| compound | space group | system | theory | volume per atom [Å³/atom] |
|---|---|---|---|---|
| Ti4PtAl5 | P4/mmm | - | PET-OMat-S (machine-learned potential) | 16.0 |
| Ru8GaGe2 | Immm, #71 | - | PET-OMat-S (machine-learned potential) | 14.3 |
| C6H14Se5 | C2, #5 | P = 3 GPa | r2SCAN+D3(BJ) | 10.7 |
| MnCr | P4/nmm, #129 | - | MEAM (force field) | 12.2 |
| Cu3Ni | P63/mmc, #194 | - | PBEsol | 11.1 |
| C4H12Br4FeP | F-43m, #216 | (001)-plane biaxial strain: -1% | HSE06+D3 | 15.5 |
| PtAgCu2Al6 | P3m1 | - | PET-OMat-S (machine-learned potential) | 16.1 |
| In3NP2 | P3m1 | +0.8% biaxial strain in the (0001) plane | PBEsol | 22.1 |
| Ga3AlAs3Sb | R3m | +1.2% biaxial strain in the (0001) plane | HSE06 | 24.8 |
| Cs2CuCl3Br | I4mm, #107 | - | r2SCAN+D3(BJ) | 30.5 |
| SrNb2S6 | P-31m | - | vdW-DF-cx | 23.9 |
| Ru4PtNi | Pm, #6 | Amm2 atomic arrangement | r2SCAN | 13.4 |